crystal & system & method & remark & infrared band strength per cell for out-of-plane polarisation [km/mol] \\
\hline
amorphous SiO$_{2}$ with a surface OH density of 4.1 nm⁻² & band of the symmetric C-H stretch of CH2 bonded to C and N (the higher in wavenumber of 2 such; one mode per cell) at the reacting site before the step (O)2Hf(NEtMe)2* + H2O → (O)2Hf(NEtMe)(OH)* + HNEtMe (earlier: Hf(NEtMe)4 binds at O-H and loses NEtMe as HNEtMe, then the grafted group loses NEtMe as HNEtMe to another O-H), 1.5 nm² cell & GGA-PBEsol & not checked against measurements; one small patch, and a learned potential made the glass & 2.0 \\